DFT results

| compound | symmetry | theory | remark | calculated energy gap [eV] | measured |
|---|---|---|---|---|---|
| Al₁₆ScN₁₇ | #36 | r2SCAN | - | 3.49 | - |
| orthorhombic Ga2Se3 | Imm2 | HSE06 | - | 1.48 | Ga2Se3 (β, Cc): band gap = 2.04 eV (77 K, indirect, electroabsorption) |
| BiDy₃O₃ | #2 | HSE06 | 4f levels left out | 0.49 | - |
| spinel Rh₂MnO₄ | - | HSE06 | - | 2.76 | - |
| RaBr₂ | #225 | G0W0 with spin-orbit coupling | - | 6.72 | - |
| Ti₂SrO₅ | #65 | HSE06 | - | 2.91 | - |
| kyawthuite (BiSbO4) | C2/c | HSE06 | - | 4.33 | - |
| ordered Mg₀.₅Zn₀.₅O | #115 | HSE06 | - | 3.70 | Mg0.5Zn0.5O (alloy): band gap = 4.5 eV (film) |